Crystal & Case & Theory & Remark & Quadrupole coupling C_Q of ¹⁷O [MHz] \\
\hline
InGaZnO$_{4}$ in the amorphous phase & O atom (bonded to 1 In and 2 Ga; 2.76 Å from the defect) at an O vacancy holding two H (charge 0; as two H on metals; the missing O was bonded to 2 In and 1 Ga; nearest metals In at 2.0 Å, Ga at 2.0 Å, In at 2.9 Å, Ga at 3.6 Å and Ga at 3.9 Å) & LAK on r2SCAN geometries & such values missed their lab check; a learned potential made the glass; includes a lasting rearrangement of the glass & 4.52 \\